DFT results

| compound | system | method | remark | result |
|---|---|---|---|---|
| wurtzite-phase ZnO (0001) layer between two grounded Re (0001) contacts | film 8 cation planes thick, hcp Re electrodes strained to fit it, single polarization domain | r2SCAN+rVV10 | not checked against measurements; an interface reacted | relative change in out-of-plane lattice spacing from bulk to film center at the same in-plane lattice 0.3 % |
| zero-bias junction of FE ZrO2(001) (Pca2_1) with Ti-terminated TiN(111) on both sides | 8 cation planes thick, rock-salt TiN strained to fit the film, abrupt single-domain model, polarization counted from cubic fluorite, with 1/2 O removed and 1/2 F added for each outermost cation at its top interface, polarized away from the top interface | r2SCAN+rVV10 | not checked against measurements | relative change in out-of-plane lattice spacing from bulk to film center at the same in-plane lattice 0.1 %; bulk value of the average out-of-plane cation–anion polar shift 0.29 Å |